First-principles data

[rev-vdW-DF2] PtCaP(110) surface (space group Pmc2_1, orthorhombic), 3.8 Å film: ionization energy = 2.78 eV
[EV93] InSbSeTe2, ultrathin sheet (remark: doubtful): ionization energy = 5.04 eV